Simulation summary

HSE06 run on SnZrO₄ in Pmmn, #59, (2+2) SL finished: calculated energy band gap = 3.61 eV
PBEsol+SOC run on AuCu2S2 in I4/mmm finished: electronic density of states near the Fermi level (within about 0.4 eV) = 0.203 states/eV per atom
r²SCAN+rVV10 run on Sn₂Pb₂TeSSe₂ in Cm, #8, (1+1) SL finished: crystallographic density D_x = 7.007 g/cm3, average nearest-neighbor distance ⟨d_NN⟩ = 2.763 Å, lattice parameter a = 14.90 Å, length of lattice vector b = 4.288 Å, unit-cell parameter c = 8.891 Å, β (conventional cell) = 126.0 °
HLE17 run on Sr4SbBiO in I4mm finished: calculated energy band gap = 1.53 eV
LDA (VWN) run on NiCoPt₄ in P4/nmm, #129 finished: electronic density of states near the Fermi level (within about 0.4 eV) = 1.311 states/eV per atom, spin polarization near E_F = -29.61 %, maximum spin magnetic moment on a single atom = 1.943 μB
r²SCAN+rVV10 run on MgMnW2O8 in P2, 1 + 1 superlattice (remark: not the ground state; doubtful) finished: hole eff. mass (directional harmonic avg.) = 2.222 m₀
r2SCAN run on SrAsH in R3m finished: hole eff. mass (directional harmonic avg.) = 0.291 m₀, VRH shear modulus G = 23.11 GPa, VRH Young's modulus = 57.30 GPa, C11 = 68.46 GPa, C12 = 24.13 GPa, C13 = 22.08 GPa
PBEsol run on ordered ZnSe₀.₅S₀.₅ in P4/nmm, #129, (4+4) SL finished: electronic density of states near the Fermi level (within about 0.4 eV) = 0.261 states/eV per atom
r2SCAN run on Mn2FeCo in C2/m, 2 + 2 superlattice finished: electronic density of states near the Fermi level (within about 0.4 eV) = 1.254 states/eV per atom
PET-OMat-S (machine-learned potential) run on HfZrNi2Au2Si4 in P-4m2, 1 + 1 superlattice finished: compression modulus = 155 GPa
PBEsol run on MoY₂O₂ in I4/mmm, #139 finished: C44 = 29.55 GPa, Γ-point frequency of the computational cell's topmost phonon branch = 525.6 cm-1, maximum spin magnetic moment on a single atom = 2.838 μB, Poisson's ratio from the Hill-averaged bulk and shear moduli = 0.309, v_L (polycrystal) = 4.831 km s⁻¹, transverse acoustic velocity v_T in polycrystalline form = 2.538 km s⁻¹
r2SCAN run on Mg₂PbSnSe₂Te₂ in P3m1, #156, (1+1) SL finished: hole eff. mass (directional harmonic avg.) = 0.534 m₀
PBEsol run on In₂Ag₃Cu₃ in R-3m, #166, (1+1) SL finished: electronic density of states near the Fermi level (within about 0.4 eV) = 0.302 states/eV per atom
HSEsol run on MnFeNi4Si2 in P4/mmm finished: electronic density of states near the Fermi level (within about 0.4 eV) = 0.185 states/eV per atom, spin polarization near E_F = 34.81 %, maximum spin magnetic moment on a single atom = 3.830 μB
PBEsol run on ordered AlSb₀.₅As₀.₅ in P-3m1, #164, (2+2) SL finished: heat of formation = -0.11 eV atom⁻¹
MACE-MPA-0 (machine-learned potential) run on Al₃CuRh₂Pt₂ in Pmmm, #47, (3+3) SL finished: heat of formation = -0.84 eV atom⁻¹